DFT results

ScTi3 (space group Pmmn)
functional: DFT-r2SCAN
near-Fermi-level density of states (DOS, window half-width ≈ 0.2 eV): 0.954 states/eV per atom

MgYRh (space group P-62m), (10-10) facet, 6.3 Å thick layer
functional: optB88-vdW
near-Fermi-level density of states (DOS, window half-width ≈ 0.2 eV): 0.439 states/eV per atom

Ta5Mo2 (space group I4/mmm)
functional: DFT-PBEsol
near-Fermi-level density of states (DOS, window half-width ≈ 0.2 eV): 0.989 states/eV per atom

YScTe3 (space group P21/m), (010) facet, 4.2 Å thick layer
functional: DFT-HSE06
EA: 4.02 eV